DFT results

With LAK on r²SCAN geometries, we obtain for an O atom (bonded to 2 In and 2 Zn; 3.28 Å from the defect) at interstitial H (charge +1; as a hydroxyl; nearest metals Ga at 2.5 Å, In at 2.5 Å, In at 2.6 Å, Ga at 2.7 Å and In at 2.8 Å) in a-In–Ga–Zn–O with cation ratio In:Ga:Zn = 4:2:3 (remark: such values missed their lab check; a learned potential made the glass) a ¹⁷O QCC (C_Q) of 1.82 MHz.
Calculations on an O atom (bonded to 1 In, 2 Ga and 1 Zn at 1.87 to 2.23 Å) in amorphous In-Ga-Zn oxide (In:Ga:Zn = 4:1:1) (defect-free, quenched sample 1) with r²SCAN with semicore states (remark: such values missed their lab check; a learned potential made the glass) yield a ¹⁷O QCC (C_Q) of 3.26 MHz.
With r2SCAN, we obtain for an O atom (bonded to 2 Ga and 1 Zn; 3.10 Å from the defect) at interstitial H (charge -1; as a hydroxyl; nearest metals Ga at 2.5 Å, Ga at 2.7 Å, In at 2.8 Å, Ga at 3.2 Å and Zn at 3.2 Å) in amorphous InGaZnO₄ (remark: such values missed their lab check; a learned potential made the glass; it may ionize in a larger cell; metals trap two of the electrons, and in HSE06 such forms are almost never as stable as charge +1; includes a lasting rearrangement of the glass) a ¹⁷O QCC (C_Q) of 4.67 MHz and an asymmetry η_Q of the quadrupole coupling tensor of 0.28.
Calculations on an O atom (bonded to 1 In and 3 Zn; 3.78 Å from the defect) at an O vacancy (charge 0; the missing O was bonded to 2 In and 1 Zn; nearest metals In at 1.7 Å, Zn at 1.8 Å, In at 1.9 Å, In at 3.3 Å and Zn at 3.3 Å) in amorphous In-Ga-Zn oxide (In:Ga:Zn = 3:1:1) with LAK on r²SCAN geometries (remark: such values missed their lab check; a learned potential made the glass; it may ionize in a larger cell; includes a lasting rearrangement of the glass; the sign means little, as η is near 1) yield a ¹⁷O QCC (C_Q) of 2.30 MHz.
With LAK on r²SCAN geometries, we obtain for an O atom (bonded to 2 Ga and 1 Zn; 3.55 Å from the defect) at interstitial H (charge -1; as a hydroxyl; nearest metals Ga at 2.4 Å, Zn at 2.6 Å, In at 2.7 Å, Ga at 2.8 Å and In at 2.9 Å) in a-In–Ga–Zn–O with cation ratio In:Ga:Zn = 3:2:1 (remark: such values missed their lab check; a learned potential made the glass; it may ionize in a larger cell; metals trap two of the electrons, and in HSE06 such forms are almost never as stable as charge +1) a ¹⁷O QCC (C_Q) of 3.85 MHz.
With HSE06 on r²SCAN geometries, we obtain for an O atom (bonded to 3 In and 1 Zn; 2.72 Å from the defect) at interstitial H (charge +1; as a hydroxyl; nearest metals Zn at 2.3 Å, Zn at 2.5 Å, In at 2.5 Å, In at 2.7 Å and In at 2.9 Å) in a-In–Ga–Zn–O with cation ratio In:Ga:Zn = 5:1:6 (remark: such values missed their lab check; a learned potential made the glass; the sign means little, as η is near 1) a ¹⁷O QCC (C_Q) of 1.46 MHz.
With HSE06 on r²SCAN geometries, we obtain for an O atom (bonded to 4 In; 2.96 Å from the defect) at an O vacancy holding one H (charge -1; as H on metal; the missing O was bonded to 4 In; nearest metals In at 2.2 Å, In at 2.2 Å, In at 2.2 Å, In at 2.3 Å and In at 3.6 Å) in a-In–Ga–Zn–O with cation ratio In:Ga:Zn = 10:1:1 (remark: such values missed their lab check; a learned potential made the glass; it may ionize in a larger cell; metals trap two of the electrons, and in HSE06 such forms are almost never as stable as charge +1) a ¹⁷O QCC (C_Q) of 2.23 MHz.
Calculations on an O atom (bonded to 2 In and 1 Ga at 1.83 to 2.17 Å) in a-InGaO (In:Ga = 3:1) (defect-free, quenched sample 1) with r2SCAN (remark: such values missed their lab check; a learned potential made the glass) yield a ¹⁷O QCC (C_Q) of 5.03 MHz and an asymmetry η_Q of the quadrupole coupling tensor of 0.60.
Calculations on an O atom (bonded to 2 In and 1 Ga; to 2 In and 2 Ga without the defect; 2.65 Å from the defect) at an O vacancy holding one H (charge +1; as H on metal; the missing O was bonded to 2 In and 1 Ga; nearest metals Ga at 1.7 Å, In at 2.1 Å, In at 2.8 Å, Ga at 3.1 Å and Ga at 3.2 Å) in a-InGaO (In:Ga = 1:1) with r2SCAN (remark: such values missed their lab check; a learned potential made the glass) yield a ¹⁷O QCC (C_Q) of 4.29 MHz and an asymmetry η_Q of the quadrupole coupling tensor of 0.75.
With HSE06 on r²SCAN geometries, we obtain for an O atom (bonded to 3 In and 1 Zn; 3.02 Å from the defect) at an O vacancy holding one H (charge +1; as H on metal; the missing O was bonded to 3 In and 1 Zn; nearest metals Zn at 1.8 Å, In at 2.1 Å, In at 2.3 Å, In at 2.6 Å and In at 3.4 Å) in a-InZnO (In:Zn = 2:1) (remark: such values missed their lab check; a learned potential made the glass) a ¹⁷O QCC (C_Q) of 3.45 MHz.
With HSE06 on r²SCAN geometries, we obtain for an O atom (bonded to 3 Ga and 1 Zn; to 3 Ga without the defect; 2.61 Å from the defect) at an O vacancy holding one H (charge +1; as H on metal; the missing O was bonded to 2 Ga and 1 Zn; nearest metals Ga at 1.8 Å, Zn at 2.0 Å, Ga at 2.5 Å, Zn at 3.1 Å and Ga at 3.3 Å) in amorphous Ga-Zn oxide (Ga:Zn = 2:1) (remark: such values missed their lab check; a learned potential made the glass) a ¹⁷O QCC (C_Q) of 3.33 MHz.
With r2SCAN, we obtain for an O atom (bonded to 1 Ga and 3 Zn; 2.83 Å from the defect) at an O vacancy (charge 0; the missing O was bonded to 2 Ga and 2 Zn; nearest metals Ga at 1.4 Å, Ga at 1.6 Å, Zn at 2.1 Å, Zn at 2.5 Å and Zn at 3.3 Å) in a-In–Ga–Zn–O with cation ratio In:Ga:Zn = 1:3:6 (remark: such values missed their lab check; a learned potential made the glass) a ¹⁷O QCC (C_Q) of -3.64 MHz and an asymmetry η_Q of the quadrupole coupling tensor of 0.65.